Calculated properties

* NbPd2Al (space group P4/mmm): PET-OMat-S (machine-learned potential) formation energy from the elements -0.61 eV per atom
* BiIn2As (space group P-4m2): hybrid DFT (HSE06) formation energy from the elements -0.17 eV per atom
* AlAu4Mg3 (space group I4/mmm): hybrid DFT (HSE06) formation energy from the elements -0.55 eV per atom
* LiTaPt2 (space group P4/mmm): TM formation energy from the elements -0.57 eV per atom
* Al3Cu4Ti (space group P4/mmm): DFT (r2SCAN) formation energy from the elements -0.19 eV per atom
* GaAu4Ca5 (space group P4/mmm): DFT-PBEsol formation energy from the elements -0.68 eV per atom
* Bi2Cu4InNi5 (space group Cm): DFT-PBEsol formation energy from the elements 0.10 eV per atom
* AuCs2As (space group Cmcm): hybrid DFT (HSE06) formation energy from the elements -0.54 eV per atom
* CrAgNaO4 (space group I-4): hybrid DFT (HSE06) formation energy from the elements -1.34 eV per atom
* AuTi4AsP2 (space group P-6m2): revTPSS (remark: doubtful: it includes the strain energy of another functional's geometry) formation energy from the elements -0.93 eV per atom
* Pt14VNb (space group Imm2): DFT (r2SCAN) formation energy from the elements -0.26 eV per atom
* WMo2Ru3 (space group P-6m2): SCAN (remark: doubtful: it includes the strain energy of another functional's geometry) formation energy from the elements 0.11 eV per atom
* Ni2In-type SnMn2, ferromagnetic configuration: DFT (LDA) (remark: doubtful: it includes the strain energy of another functional's geometry) formation energy from the elements 0.37 eV per atom
* InPdSr (space group Pnma): DFT (r2SCAN) formation energy from the elements -0.73 eV per atom
* Ir3V3Ge2Si (space group P-62m): DFT-PBEsol formation energy from the elements -0.43 eV per atom
* Al4GaPAs4 (space group Imm2): DFT-PBEsol formation energy from the elements -0.43 eV per atom
* CClAs (space group I4mm): MACE-MPA-0+D3(BJ) (machine-learned potential) formation energy from the elements 0.91 eV per atom
* CoSrF6 (space group R-3m): hybrid DFT (HSE06) (remark: doubtful: the cell isn't fully relaxed) formation energy from the elements -2.56 eV per atom
* Sn3O (space group R32): DFT-PBEsol formation energy from the elements -0.42 eV per atom
* Zr2TiSSe5 (space group P3m1): hybrid DFT (HSE06) (remark: doubtful: it includes the strain energy of another functional's geometry) formation energy from the elements -1.48 eV per atom
* Sn2Ge6Se6TeS (space group Imm2): vdW-DF-cx (remark: doubtful: it includes the strain energy of another functional's geometry) formation energy from the elements -0.31 eV per atom
* Ba4As2O (space group I4mm): DFT (r2SCAN) formation energy from the elements -1.79 eV per atom
* CuLuP2Se6 (space group P-31c): rev-vdW-DF2 formation energy from the elements -0.49 eV per atom
* GaAu3Eu (space group I4mm): DFT-PBEsol formation energy from the elements -0.56 eV per atom
* In7P2As3Sb2 (space group Cm): vdW-DF2 (remark: doubtful: it includes the strain energy of another functional's geometry) formation energy from the elements -0.11 eV per atom
* Ag3CuAl2 (space group Amm2): DFT (r2SCAN) (remark: doubtful: it includes the strain energy of another functional's geometry) formation energy from the elements -0.06 eV per atom
* Zn6Cd4TeS3Se6 (space group Pm): DFT (r2SCAN) (remark: doubtful: it includes the strain energy of another functional's geometry) formation energy from the elements -0.78 eV per atom
* Sn5AuCo4 (space group P4/mmm): DFT-PBEsol formation energy from the elements 0.09 eV per atom
* YMg4La3 (space group P4/mmm): SevenNet-l3i5 (machine-learned potential) formation energy from the elements -0.11 eV per atom
* Ga4P3Sb (space group I-42m): hybrid DFT (HSE06) formation energy from the elements -0.40 eV per atom
* AgHSe (space group Cc): optB88-vdW formation energy from the elements 0.02 eV per atom
* LaFe4Al8 (space group I4/mmm), spins ferromagnetic: DFT (LDA) (remark: doubtful: it includes the strain energy of another functional's geometry) formation energy from the elements -0.41 eV per atom